Simulation summary

r2SCAN+rVV10 gives Ag$_{2}$BaTe$_{2}$ (Pnma) a ρ of 6.81 g cm⁻³, an energy relative to competing phases of -23 meV atom⁻¹ and an E$_{coh}$ per atom of 3.63 eV atom⁻¹. r2SCAN+U gives VInO$_{3}$ (P6$_{3}$mc) a ρ of 5.98 g cm⁻³ and an energy relative to competing phases of 91 meV atom⁻¹.